We ran r²SCAN on Ba2Sr2P2O (I4/mmm) (+2% biaxial strain in the (001) plane, other dimensions held) and found that its lowest optical phonon at the zone centre (negative if imaginary) is 46.34 cm⁻¹. We ran rVV10 on Ta2Se (P4/nmm) (+3% biaxial strain in the (001) plane, other dimensions held) and found that its lowest optical phonon at the zone centre (negative if imaginary) is 40.90 cm⁻¹. We ran r²SCAN on 3R-AlAgO2 and found that its lowest optical phonon at the zone centre (negative if imaginary) is 95.72 cm⁻¹, its mean lattice thermal conductivity at 300 K is 43.90 W/(m K), its lattice thermal conductivity across the c axis at 300 K is 46.14 W/(m K), its lattice thermal conductivity along the c axis at 300 K is 39.41 W/(m K) and its mean lattice thermal conductivity at 300 K with a single isotope of each element is 44.42 W/(m K). We ran PET-MAD-S 1.6 (machine-learned potential) on Bi2Ga2Fr2O (C2/m, No. 12) and found that its lowest optical phonon at the zone centre (negative if imaginary) is 33.99 cm⁻¹. When PbB2HfO6 (R-3, No. 148) is calculated with MACE-MPA-0 (machine-learned potential), the lowest optical phonon at the zone centre (negative if imaginary) is 61.45 cm⁻¹. We ran r²SCAN on D022 Al3Nb (I4/mmm, No. 139) (under biaxial strain of -2.4% in the (110) plane) and found that its lowest optical phonon at the zone centre (negative if imaginary) is 187.9 cm⁻¹. When LaAgMgGa4 (P4/mmm) is calculated with PET-OMAD-S (machine-learned potential), the lowest optical phonon at the zone centre (negative if imaginary) is 43.41 cm⁻¹. When Cd3Mg2S4Se (Imm2, No. 44) (+1.5% biaxial strain in (001), no Poisson relaxation) is calculated with r²SCAN, the lowest optical phonon at the zone centre (negative if imaginary) is 42.85 cm⁻¹, the mean electronic relative permittivity is 4.844 and the long-wavelength refractive index (mean over directions) is 2.201. When AlIrTaLi (F-43m, No. 216) is calculated with GGA-PBEsol, the lowest optical phonon at the zone centre (negative if imaginary) is 172.3 cm⁻¹, the mean electronic relative permittivity is 20.92, the long-wavelength refractive index (mean over directions) is 4.574 and the birefringence (extraordinary less ordinary index) is 0.000. When Sn2MoHfS8 (C2/m, No. 12) (at a pressure of 1 GPa) is calculated with GGA-PBEsol, the lowest optical phonon at the zone centre (negative if imaginary) is -47.75 cm⁻¹. We ran MACE-MPA-0 (machine-learned potential) on Cd4HgSTe4 (R3m, No. 160) (+1.6% biaxial strain in (0001), no Poisson relaxation) and found that its lowest optical phonon at the zone centre (negative if imaginary) is 19.43 cm⁻¹. We ran r²SCAN on W2ZnMo3V6 (Immm, No. 71) and found that its lowest optical phonon at the zone centre (negative if imaginary) is 125.0 cm⁻¹. We ran r²SCAN on AlHg2LiSe4 (I-4, No. 82) (under biaxial strain of +1% in the (110) plane) and found that its lowest optical phonon at the zone centre (negative if imaginary) is 27.95 cm⁻¹. When Sc2SrO4 (Ama2, No. 40) is calculated with r²SCAN, the lowest optical phonon at the zone centre (negative if imaginary) is -54.06 cm⁻¹, the mean electronic relative permittivity is 3.264 and the long-wavelength refractive index (mean over directions) is 1.807. When NiCo3Fe2 (C2/m, No. 12) is calculated with GGA-PBEsol, the lowest optical phonon at the zone centre (negative if imaginary) is 147.1 cm⁻¹. We ran HSE on Mo2Al (Cmcm) and found that its lowest optical phonon at the zone centre (negative if imaginary) is 135.9 cm⁻¹. When Al2In3P2As3 (R3m, No. 160) is calculated with GGA-PBEsol, the lowest optical phonon at the zone centre (negative if imaginary) is 34.41 cm⁻¹. When gray As (R-3m) is calculated with rVV10, the lowest optical phonon at the zone centre (negative if imaginary) is 180.7 cm⁻¹. We ran DFT-LDA on AuAgIn (F-43m) and found that its lowest optical phonon at the zone centre (negative if imaginary) is 125.9 cm⁻¹. When RhRbCs2F6 (R-3, No. 148) (shear strain of +1.5% between the [11-20] and [0001] directions) is calculated with GGA-PBEsol, the lowest optical phonon at the zone centre (negative if imaginary) is 10.19 cm⁻¹, the mean electronic relative permittivity is 2.559 and the long-wavelength refractive index (mean over directions) is 1.600. We ran DFT-LDA on Sr2AgZn (Fm-3m) and found that its lowest optical phonon at the zone centre (negative if imaginary) is 65.76 cm⁻¹. When Hg5S4Te (I-4m2, No. 119) is calculated with SevenNet-0 (machine-learned potential), the lowest optical phonon at the zone centre (negative if imaginary) is 10.42 cm⁻¹. We ran r²SCAN on Nb2Hf (Cmcm, No. 63) (lattice fixed to that of TiNb2) and found that its lowest optical phonon at the zone centre (negative if imaginary) is 78.10 cm⁻¹. We ran r²SCAN on GaCu2BS4 (I-4, No. 82) (+3% uniaxial deformation along [100]) and found that its lowest optical phonon at the zone centre (negative if imaginary) is 83.14 cm⁻¹.